First-principles data

B4 OZn, Cu-on-Zn substitution paired with a N-on-O substitution, charge 0, spin 1, about C1 symmetry, nucleus: Cu with 1 N at 1.82 Å and 3 O at 1.98 to 2.02 Å, part of the defect and with the most spin
functional: HSE06 hybrid DFT
remark: not checked against measurements
quadrupole coupling eQVzz/h of ⁶³Cu: -117 MHz
field-gradient asymmetry η: 0.07

ordered Hf0.5Zr0.5O2 (No. 7), Cu-on-Hf substitution, polar orthorhombic phase, Hf and Zr in alternate (001) planes, charge 0, spin 3/2, about C1 symmetry, nucleus: Cu with 6 O at 1.96 to 2.17 Å, part of the defect and with the most spin
functional: HSE06 hybrid DFT
remark: not checked against measurements; a lower, rearranged state exists
quadrupole coupling eQVzz/h of ⁶³Cu: -8.98 MHz
field-gradient asymmetry η: 0.65